- gas-phase dissociative electron attachment e⁻ + InMe2(NiPr2) → InMe2⁻ + NiPr2: B2GP-PLYP-D3(BJ)//ωB97X-D3(BJ) (remark: not checked against measurements) thermochemical onset at 0 K 1.50 eV
- non-crystalline InGaZnO4, O vacancy (charge +1; the missing O was bonded to 1 In, 1 Ga and 2 Zn; nearest metals Zn at 1.6 Å, Ga at 1.9 Å, Zn at 2.3 Å, In at 3.0 Å and Ga at 3.2 Å): hybrid DFT (HSE06) (remark: not checked against measurements; a learned potential made the glass; the structure isn't a minimum in HSE06) E(q) − [E(q+1) + E(q−1)]/2 (positive means charge state q is never stable) 1.08 eV
- a-Al2O3 with a surface OH coverage of 7.2 per nm², GeCl4 adsorbed, 1.11 nm² supercell: transition-state theory on HSE06-D3(BJ)//r²SCAN+rVV10 (remark: not checked against measurements; includes a surface proton's move; one patch of a glass that a learned potential made; the slab has a lower form) Arrhenius activation energy of molecular desorption at 250 °C 0.88 eV, log10 of the rate constant for non-dissociative desorption in s⁻¹ at 150 °C 6.6, log10 of the rate constant for non-dissociative desorption in s⁻¹ at 250 °C 8.6, log10 of the rate constant for non-dissociative desorption in s⁻¹ at 350 °C 10.0, log10 of the rate constant for non-dissociative desorption in s⁻¹ at 450 °C 10.9
- Li_i in amorphous Ga2O3, charge state +1, averaged over the lowest-energy site in each cell: DFT (r2SCAN) (remark: this method missed its lab check; a learned potential made the glass) nearest-neighbor distance of Li 1.89 angstrom
- NH3 on MeCp-covered Ir(111) (MeCp coverage 1.9 nm⁻²), surface cell area 1.61 nm²: optB88-vdW//rev-vdW-DF2 (remark: the same calculation in rev-vdW-DF2 missed its lab check on clean surfaces) energy of adsorption (negative = exothermic) -0.80 eV
- monoclinic HfO2 (P21/c), interstitial H, charge +1, no free-carrier scattering, 1e20 defects/cm³: r²SCAN + T-matrix and Boltzmann transport (remark: this method missed its lab check on dopants that give free carriers; the defect's scattering is probably a little low; the host's anharmonic force constants fit less well than usual) mean phonon scattering rate at 1.5 THz due solely to defect-induced IFC changes 0.41 ns⁻¹, mean phonon scattering rate at 2 THz due solely to defect-induced IFC changes 1.5 ns⁻¹, mean phonon scattering rate at 3 THz due solely to defect-induced IFC changes 9.8 ns⁻¹, mean phonon scattering rate at 4 THz due solely to defect-induced IFC changes 23 ns⁻¹, mean phonon scattering rate at 6 THz due solely to defect-induced IFC changes 40 ns⁻¹, mean phonon scattering rate at 8 THz due solely to defect-induced IFC changes 52 ns⁻¹
- *AlCl2 → *AlCl + *Cl over Co(0001): rev-vdW-DF2 (remark: this method puts whole depositions too far uphill) ΔE of reaction with adsorbates at infinite separation -0.30 eV
- a free-standing (10-10) film of 6 cation layers cut from wurtzite (P63mc) AlN, 2×1 cell, with 1 H2O taken up on each face per 31 Å² cell: one-shot HSE06 on r²SCAN+rVV10 orbitals and geometries (remark: the same calculation in r2SCAN+rVV10 missed its lab check) surface energy per unit area (mean of both faces, relative to the crystal and free H2O at 0 K) 0.49 J/m^2, binding energy per adsorbed H2O relative to the pristine film (negative for favorable binding) -3.613 eV
- single gas-phase pair of neutral K and Cu atoms, most stable electronic state found, plus sign indicates excess positive charge on the Cu side: scalar-relativistic r²SCAN dipole moment with the atoms 1.1 Å apart -4.61 D, dipole moment with the atoms 1.2 Å apart -5.11 D, dipole moment with the atoms 1.3 Å apart -5.45 D, dipole moment with the atoms 1.4 Å apart -5.67 D, dipole moment with the atoms 1.5 Å apart -5.82 D, dipole moment with the atoms 1.6 Å apart -5.93 D
- reaction Ta(CH3O)5(g) + 2 SiCl4(g) → TaSi2(s) + 5 CO(g) + 7/2 H2(g) + 8 HCl(g): rev-vdW-DF2 (remark: this method missed its lab check, putting depositions too far uphill) ZPE-uncorrected reaction energy (electronic energies only) 16.27 eV, ΔG at 200 °C with each gas at 1 bar 5.68 eV, ΔG at 300 °C with each gas at 1 bar 3.86 eV, ΔG at 400 °C with each gas at 1 bar 2.03 eV
- reaction Ru(cod)(CO)3* → Ru(CO)3* + cod* on Ru(0001), cod: 1,5-cyclooctadiene: harmonic transition-state theory on rev-vdW-DF2 (remark: this method missed its lab check on barriers) log10 k_b (s⁻¹ per site, unit coverages) at 300 °C -8.8, log10 of the reaction probability per gas-surface collision at 300 °C 0.0
- bare TiSi2(001) in the C54 phase, reaction C2H3O2* → C2H3O* + O* at a full inhibitor layer of acetic acid (bound by AcOH → C2H3O2* + H*; 3.2 per nm²), 1.57 nm² supercell: RPBE//r²SCAN+rVV10 (remark: r2SCAN+rVV10 missed its lab check on layers' densities and losses; the products may lie far above their lowest places; the slab has a lower form) reaction energy before product desorption 0.08 eV